DFT results

Task: estimate the r²SCAN+rVV10 result for the reaction CH3* + H* → CH4(g) (recombinative desorption) at two neighbouring rebonded atoms at a step's foot (Ge-CH3 and Ge-H) on otherwise Cl-terminated Si(001)-(2×1) with rebonded SB steps (4.73 nm² supercell) (remark: a state with two lone dangling bonds may have a lower, spin-polarized form).
Answer: zero-point correction to the reaction energy (to the separated products) 0.01 eV

Task: estimate the r²SCAN+rVV10 result for the reaction O-H* + Hf(NEtMe)4 → O-Hf(NEtMe)3* + HNEtMe (first ligand exchange) on hydroxylated m-HfO2(001) (7.6 bridging OH nm⁻²) (1.06 nm² supercell).
Answer: zero-point correction to the reaction energy (from the separated reactants to the separated products) 0.02 eV

Q: What does r²SCAN+rVV10 give for the reaction 2 As (top layer) → As2(g) + a dimer vacancy (desorption of a group V dimer) at the two atoms of one dimer (bare As and bare As) on otherwise bare Si(001)-2×1 surface with a full top layer of As atoms (2.36 nm² supercell) (remark: for the first to leave a perfect terrace; its electronic state is in doubt)?
A: The zero-point correction to the reaction energy (to the separated products) is -0.08 eV.

Task: estimate the r²SCAN+rVV10 result for the etch step (*Si)2(*SiI)SiI + I2(g) → (*Si)2SiI2 + *SiI2 (I2 breaking the Si-Si dimer bond) on Si(100)-(2×1), with one I on each dimer atom (1.18 nm² cell) (remark: a ligand bridges two atoms, which the equation doesn't show; includes the strain of a crowded layer; other bonds change too).
Answer: zero-point correction to the reaction energy (from the separated reactants to the product) -0.01 eV

Task: estimate the r²SCAN+rVV10 result for the etch step *RuO2 + *F → RuO2F(g) (the Ru is an adatom, and takes F from the terrace) on F-covered Ru(0001) (4.0 F atoms per nm² on the terrace) (1.01 nm² supercell) (remark: the open-shell product is less sure).
Answer: zero-point correction to the reaction energy (to the separated products) -0.02 eV

Task: estimate the r²SCAN+rVV10 result for the reaction GaCl3(g) → GaCl2* + Cl* (dissociative adsorption; the two halves go to opposite ends of two neighbouring dimers) at whichever two nearby dimer atoms give the lowest path (bare Ge and bare Ge) on clean Ge(001)-2×1 (2.56 nm² cell) (remark: other bonds change too).
Answer: zero-point correction to the reaction energy (from the separated reactants to the product) 0.03 eV

Q: What does r²SCAN+rVV10 give for the etch step HF(g) → F (on 3 Y) + H (on 1 O) (HF splitting its H-F bond, starting over Y and O) on Y2O3 (bixbyite), (111) surface, no adsorbates (1.94 nm² supercell)?
A: The zero-point correction to the reaction energy (from the separated reactants to the product) is 0.07 eV.

Q: What does r²SCAN+rVV10 give for the reaction SiH4(g) → SiH3* + H* (dissociative adsorption) at two neighbouring top atoms (bare Si and bare Si) on otherwise H-covered 4H-SiC(0001) (0.98 nm² cell) (remark: its electronic state is in doubt)?
A: The zero-point correction to the reaction energy (from the separated reactants to the product) is 0.09 eV.

Q: What does r²SCAN+rVV10 give for the reaction Ti-O + H2 → Ti-H + H-O of one molecule with one Ti-O bond in amorphous TiO2 (at one 1.92 Å bond picked as typical, with the attacked Ti bonded to 6 O, and the leaving O to 3 Ti at angles of 97° and 155° to the bond) (remark: a learned potential made the glass; reducing the cations instead may be far more favourable; the attacked bond doesn't fully break)?
A: The zero-point correction to the reaction energy (from the free gas and the empty glass) is 0.26 eV.

Task: estimate the r²SCAN+rVV10 result for the reaction Cl* + H* → HCl(g) (recombinative desorption) at the two atoms of one dimer (Si-Cl and Si-H) on otherwise H-covered Si(001)-2×1, with one Sb atom in the nearest like top site that isn't bonded to the site (no H on Sb, 2.36 nm² cell).
Answer: zero-point correction to the reaction energy (to the separated products) -0.08 eV

Task: estimate the r²SCAN+rVV10 result for the reaction Si-N + HF → Si-F + H-N of one molecule with one Si-N bond in Si4O5N2 (amorphous) (cleavage of one typical 1.73 Å bond between the attacked Si (bonded to 2 O, 2 N) and N (bonded to 3 Si, at 131° and 131° to the cleaved bond)) (remark: a learned potential made the glass; the attacked bond doesn't fully break).
Answer: zero-point correction to the reaction energy (from the free gas and the empty glass) 0.13 eV

Q: What does r²SCAN+rVV10 give for the etch step ClF3(g) → ClF (on 1 Ti) + 2 F (each on 1 Ti) (ClF3 breaking its Cl-F bond) on clean TiC(100) (1.21 nm² supercell)?
A: The zero-point correction to the reaction energy (from the separated reactants to the product) is -0.02 eV.

Q: What does r²SCAN+rVV10 give for the reaction O-H* + (O)2SiH(NMe2)* → (O)3SiH* + HNMe2 (later ligand exchange; following O-H* + SiH(NMe2)3 → O-SiH(NMe2)2* + HNMe2 and then O-H* + O-SiH(NMe2)2* → (O)2SiH(NMe2)* + HNMe2; the grafted Si is bonded to two O of the surface) on amorphous SiO2 with 4.1 OH per nm² (1.45 nm² cell) (remark: may be largely strain; one patch of a glass that a learned potential made)?
A: The zero-point correction to the reaction energy (to the separated products) is -0.02 eV.

Task: estimate the r²SCAN+rVV10 result for the reaction Si-C + NH3 → Si-NH2 + H-C of one molecule with one Si-C bond in amorphous SiBCN (hydrogen content 8 at.%, cell composition Si28B24N54C8H10) (at one 1.77 Å bond picked for a low transition state and for a low product, with the attacked Si bonded to 2 N and 1 C, and the leaving C to 1 B and 2 Si at angles of 110° and 117° to the bond) (remark: the glass is a bond-switching model; other bonds change too; this glass's gap and easiest reactions may be those of defects; the attacked bond doesn't fully break).
Answer: zero-point correction to the reaction energy (from the free gas and the empty glass) 0.10 eV

Q: What does r²SCAN+rVV10 give for the reaction SiH4(g) → SiH3* + H* (dissociative adsorption; SiH3 goes to the Al adatom and H to the Al rest atom) at an adatom and the nearest rest atom (bare Al and bare Al) on clean AlN(0001)-2×2 with Al adatoms (1.00 nm² cell) (remark: other bonds change too; the product isn't quite the equation's)?
A: The zero-point correction to the reaction energy (from the separated reactants to the product) is 0.01 eV.

Q: What does r²SCAN+rVV10 give for the reaction B2H6 → H* + B2H5* (dissociative adsorption) on bare Ir(111) (1.02 nm² cell) (remark: other bonds change too)?
A: The zero-point correction to the reaction energy (from the separated reactants to the product) is -0.27 eV.

Task: estimate the r²SCAN+rVV10 result for the reaction Si-H + H2 → Si-H + H2 of one molecule with one Si-H bond in hydrogenated amorphous Si network (H12Si108) in which 10% of the atoms are H (at one 1.5 Å bond picked for a low transition state, with the attacked Si bonded to 1 H and 3 Si, and the leaving H to 1 Si) (remark: a learned potential made the glass; some cells of the glass have a lower form; an exchange, so it measures only a rearrangement of the glass).
Answer: zero-point correction to the reaction energy (from the free gas and the empty glass, with the by-product removed to the gas) 0.00 eV

Task: estimate the r²SCAN+rVV10 result for the etch step HCl(g) → Cl (on 1 Al) + H (on 1 O) (HCl splitting its H-Cl bond, starting over Al and O) on bare alpha-Al2O3(0001) (1.37 nm² supercell).
Answer: zero-point correction to the reaction energy (from the separated reactants to the product) 0.16 eV